Task: estimate the HSE06 + one-dimensional multiphonon theory result for an As_{In} center in CuAu-I ordered In0.5Ga0.5As in P-4m2 (spin magnetic moments of 0 and 1 μB in charge states +2 and +1, respectively) (remark: depends on where the coupling is taken; such values missed their lab check badly, and real capture can be far faster).
Answer: hole trapping cross-section at room temperature, direct multiphonon mechanism, trap charge +1 before capture 3.6e-18 cm², hole trapping cross-section at 150 K, direct multiphonon mechanism, trap charge +1 before capture 5.6e-19 cm², hole trapping cross-section at 450 K, direct multiphonon mechanism, trap charge +1 before capture 8.2e-18 cm², C_p (300 K, direct multiphonon capture, defect charge q = +1 before capture) 6.3e-11 cm³/s and E_a(σ_p) near 300 K, q = +1 before capture 0.06 eV

Task: estimate the HISS + one-dimensional multiphonon theory with HSE06 coupling result for a Li_{Hf} center in monoclinic HfO2 in P21/c (spin magnetic moments of 3 and 2 μB in charge states +2 and +1, respectively) (remark: the same atoms are lower as another defect; the spin is unsure; the host also self-traps holes; from an extrapolated curve; such values missed their lab check badly, and real capture can be far faster).
Answer: hole trapping cross-section at room temperature, direct multiphonon mechanism, trap charge +1 before capture 1.9e-17 cm²

Task: estimate the r2SCAN + one-dimensional multiphonon theory with HSE06 coupling result for a N_{i} center in β-Si3N4 (net spin moment: 0 μB for charge -1, 1 μB for charge -2, metastable defect configuration for charge -1) (remark: one charge is never the lowest (negative U); other routes probably dominate; such values missed their lab check badly, and real capture can be far faster).
Answer: hole trapping cross-section at room temperature, direct multiphonon mechanism, trap charge -2 before capture 2e-17 cm²

Q: What does DD-r2SCAN + one-dimensional multiphonon theory with HSE06 coupling give for an As_{Si}-H_{i} pair in α-quartz SiO2 in P3221 (net spin moment: 1 μB for charge -1, 0 μB for charge -2, metastable defect configuration for charge -1) (remark: one charge is never the lowest (negative U); the pair isn't bound at some charges; one vibration describes it poorly; the repulsion is overstated; depends on where the coupling is taken; such values missed their lab check badly, and real capture can be far faster)?
A: The direct non-radiative multiphonon capture cross-section for electrons at room temperature, defect initially in charge state -1 is 8.7e-22 cm².